Calculated properties

formula  symmetry  theory  result
Mg5Zn  Cm  r²SCAN  elastic constant (C44) 25.2 GPa; elastic constant (C55) 19.4 GPa; elastic constant (C66) 28.3 GPa; elastic constant (C15) -5.9 GPa; elastic constant (C25) 5.3 GPa; elastic constant (C35) 3.0 GPa
InBi (indium bismuthide)  I4/m  r2SCAN+rVV10  elastic constant (C16) -0.6 GPa
CoV3(PO4)6  P1  r2SCAN+U  elastic constant (C11) 131 GPa; elastic constant (C12) 11.1 GPa; elastic constant (C13) 46.4 GPa; elastic constant (C22) 130 GPa; elastic constant (C23) 45.3 GPa; elastic constant (C33) 91.1 GPa
HfZn11Al  C2/m  r²SCAN  elastic constant (C11) 155 GPa; elastic constant (C12) 71.4 GPa; elastic constant (C13) 74.6 GPa; elastic constant (C22) 184 GPa; elastic constant (C23) 72.9 GPa; elastic constant (C33) 185 GPa
Sc8RhGa2  C2/m  r²SCAN  elastic constant (C11) 109 GPa; elastic constant (C12) 54.7 GPa; elastic constant (C13) 51.1 GPa; elastic constant (C22) 112 GPa; elastic constant (C23) 70.7 GPa; elastic constant (C33) 97.4 GPa
La2InGe2  P4/mbm  r²SCAN  elastic constant (C11) 85.0 GPa; elastic constant (C12) 37.6 GPa; elastic constant (C13) 49.5 GPa; elastic constant (C33) 118 GPa; elastic constant (C44) 49.6 GPa; elastic constant (C66) 34.0 GPa
In2Si2O7 (indium disilicate)  C2/m  r²SCAN  elastic constant (C46) 1.2 GPa
HfMn4B2  Cmmm  r²SCAN  elastic constant (C44) 133 GPa; elastic constant (C55) 147 GPa; elastic constant (C66) 169 GPa
Hf2Mn3Ge4  Fmmm  r²SCAN  elastic constant (C44) 85.7 GPa; elastic constant (C55) 83.9 GPa; elastic constant (C66) 104 GPa
LiSGaF (LiSrGaF6)  P-31c  r²SCAN  elastic constant (C11) 98.9 GPa; elastic constant (C12) 41.4 GPa; elastic constant (C13) 47.3 GPa; elastic constant (C33) 95.6 GPa; elastic constant (C44) 41.9 GPa; elastic constant (C15) 18.3 GPa
MgIrZn4  P6/mmm  r²SCAN  elastic constant (C11) 232 GPa; elastic constant (C12) 101 GPa; elastic constant (C13) 55.8 GPa; elastic constant (C33) 173 GPa; elastic constant (C44) 56.5 GPa
PdCr2Se4  Fd-3m  r²SCAN  elastic constant (C11) 87.4 GPa; elastic constant (C12) 77.9 GPa; elastic constant (C44) 24.8 GPa
PdTeSe3  P-1  r2SCAN+rVV10  elastic constant (C44) 21.8 GPa; elastic constant (C55) 7.9 GPa; elastic constant (C66) 4.8 GPa; elastic constant (C14) 0.3 GPa; elastic constant (C15) -0.7 GPa; elastic constant (C16) -2.6 GPa
BaCoS2  P-1  r²SCAN  elastic constant (C24) 0.9 GPa; elastic constant (C25) -0.2 GPa; elastic constant (C26) 0.1 GPa; elastic constant (C34) 0.5 GPa; elastic constant (C35) -0.1 GPa; elastic constant (C36) -0.2 GPa
ScVO4 (scandium vanadate)  Cmcm  r²SCAN  elastic constant (C44) 58.0 GPa; elastic constant (C55) 60.9 GPa; elastic constant (C66) 37.3 GPa
Sr8Ga2Ge  C2/m  r²SCAN  elastic constant (C46) 1.4 GPa